compound, symmetry, theory, result
ScGaO3, Pcca, MACE-MPA-0+D3(BJ) (machine-learned potential), cell volume per atom 11.7 Å³ per atom
CaB2ZrO6, R-3c, PBEsol, frequency of the lowest Γ-point optical mode (negative values denote imaginary frequencies) 56.29 cm^-1; average electronic part of the relative permittivity 3.524; mean long-wavelength refractive index 1.877; birefringence (ne − no) -0.148